{"formula": "Ta2Si", "sg": "I4/mcm", "case": "free-standing 0.48 nm diameter [110] nanowire, 10 atoms per repeat, as Ta6Si4, in a competing spin state with moments of up to 0.6 μB that sum to 1.13 μB", "xc": "r2SCAN meta-GGA", "remark": "magnetic here, unlike the bulk, perhaps spuriously", "E − E_ref per 10-atom cell (ref. = spin state with local moments up to 0.25 μB and a summed moment of 0.19 μB) [eV]": -0.014}